DFT results

Within r2SCAN+rVV10, the RuO2/o-Hf0.5Zr0.5O2/RuO2 stack in short circuit ((001)-oriented Pca2_1 film, O-terminated (100) electrodes) (8 cation planes thick, ordered alloy, rutile RuO2 strained to fit the film, abrupt single-domain model, polarization counted from cubic fluorite, with 1/2 O removed and 1/2 F added for each outermost cation at its top interface, at the bottom electrode) (remark: this method missed its lab check; an electrode reconstructed; sensitive to spin; includes any change in the interface's bonding) is found to have a Φn(P away from electrode) − Φn(P toward electrode) of 1.60 eV and an eff. screening length of 0.193 Å. Within r2SCAN on HSE06 geometries, a nitrogen–titanium defect pair (N(O)–Ti(Zr)) in monoclinic zirconium oxide [P2_1/c] (charge +2, spin 1/2, on the O site with 3 Zr at a mean 2.09 Å, about C1 symmetry, nucleus: Zr with 6 O at 2.05 to 2.27 Å and 1 N at 2.37 Å, 2.37 Å from the atom with the most spin) (remark: not checked against measurements) is found to have an e²qQ/h (⁹¹Zr) of 29.9 MHz. Within r2SCAN, Hf on Al's site next to interstitial H in α-Al2O3 [R-3c] (net spin 1 μB at charge +1 and 0 μB at charge 0) (remark: one charge is never the lowest (negative U)) is found to have a total mass-weighted distortion ΔQ (+1/0) of 2.15 amu^½ Å and a ΔR_max between charge states +1 and 0 of 0.22 Å. Within PBEsol ΔSCF on r2SCAN geometries, a magnesium–silicon defect pair (Mg(Si)–Si(N)) in beta-silicon nitride (charge +1, on the N site with 3 Si at 1.73 Å, atom: Si with 3 N at 1.88 to 2.02 Å, part of the defect) (remark: such values missed their lab check; the frozen core may make Si's shifts 10 to 20% too large) is found to have a ΔEB(Si 2p) relative to the perfect crystal of -0.49 eV. An N atom (in C6H19AlN3; bonded to H, 2 C and Al; donating an H bond to O) of reacted Al(NMe2)3 (turned into C6H19AlN3 (with H from the slab, on Hf and O)) on non-crystalline HfO2 carrying 6.7 OH per nm² of surface (adsorbed at a surface density of 0.84 × 10¹⁴ per cm²) was studied in PBEsol ΔSCF on r2SCAN+rVV10 geometries (remark: its lab check passed, but had no case like this; one small patch, and a learned potential made the glass; other products may be lower), where its N 1s binding energy (referenced to the vacuum level of the adsorbate-free surface, calibrated to one measured line) equals 405.30 eV. Within ωB97X-D3(BJ), TS(W(CO)5 + H2S → WH(SH)(CO)5, gas-phase oxidative addition) (singlet pathway) is found to have a d(S–H) of the breaking bond of 1.90 Å, a Mayer bond order of the breaking S–H bond of 0.24, a length of the forming W–S bond of 2.56 Å, a forming-bond W-S Mayer BO of 0.75, a length of the forming W–H bond of 1.75 Å and a forming-bond W-H Mayer BO of 0.55. the encounter complex in the gas-phase protolytic reaction of Ti(OH)Cl3 with H2O yielding Ti(OH)2Cl2 and HCl (2S+1 = 1) was studied in r2SCAN-D4//ωB97X-D3(BJ) (remark: not checked against measurements), where its ΔH_298 with respect to the isolated reactants equals -36.0 kJ mol⁻¹. Within HISS, a regular Si-Si bond with added F near the interface of SiO2 on relaxed Si0.5Ge0.5(001) (Si0.5Ge0.5 side of interface 2, d = 0.7 Å) (remark: one site in one model; the passivant doesn't stay bonded at the defect; not checked against measurements) is found to have a F binding energy Eb (free-atom reference, positive if bound, EF at the Si0.5Ge0.5 CBM) of 4.15 eV. Within HSE06 on r2SCAN geometries, an O atom (bonded to 3 In at 2.08 to 2.26 Å) in non-crystalline In–Ga–Zn oxide with [In]:[Ga]:[Zn] = 3:2:1 (no defects, quench #7) (remark: such values missed their lab check; a learned potential made the glass) is found to have a NQCC C_Q for ¹⁷O of 5.93 MHz. a slab model of the monoclinic HfO2 (111) surface (P21/c, free-standing, 6 cation layers) (lanthanum doping in the innermost layers, 2 La in place of Hf plus 1 O vacancy per 49 Å², bare surfaces) was studied in r2SCAN+rVV10 (remark: not checked against measurements), where its mean effective coordination number (ECoN) of La equals 6.15, its average bond length d_avg at the La site equals 2.390 Å, its average Bader charge of La equals 2.14 e, its La–La nearest-neighbour separation equals 3.84 Å, its min. V_O–La spacing equals 1.60 Å and its change in bond vectors far from the dopant atoms (mean) equals 0.07 Å. the reaction Mo(CH2CHCH2)Cp(CO)2* → Mo(CH2CHCH2)(CO)2* + (Cp)* on Mo(321) precovered with 10.8 O per nm² (1.67 nm² cell) was studied in harmonic transition-state theory on RPBE//rev-vdW-DF2 (remark: an adsorbed state may be short-lived; it may split as it lands; the barrier may be far too high, as the path may not begin at the reactant's lowest pose; the layer rearranges into a higher form than its reference, and a lower one may exist; the path may rise further; only an estimate, as no saddle converged; may be too fast, as any rise to the separated fragments isn't counted; the reactant is unbound in this method, so this means little), where its log10(k1/s⁻¹), forward step, T = 200 °C equals -23.7, its log10(k1/s⁻¹), forward step, T = 300 °C equals -18.0 and its log10(k1/s⁻¹), forward step, T = 400 °C equals -14.0. Within r2SCAN+rVV10, a single Ir adatom on Au(111) under 1.5% of biaxial tension (remark: functionals disagree on its spin) is found to have a distance to the closest Au atom at the transition state for the easiest surface hop of 2.52 Å, a perpendicular height at the transition state for the most favourable hop, referenced to the clean surface's highest atom of 1.66 Å, a q_Bader(TS), lowest-barrier hop of 0.04 e and an abs(ms) of the adatom from Hirshfeld partitioning, saddle point of the lowest-barrier hop of 1.49 μB.